Calculations on InGa6N4As3 (R3m) (+0.5% biaxial strain in the (0001) plane) with PBEsol yield an electronic DOS in a window of about ±0.4 eV centered on the Fermi energy of 0.119 states/eV per atom, a ΔE vs. the undeformed cell of 0.498 meV/atom and a mean in-plane stress σ_∥ (positive = tensile) of 0.915 GPa.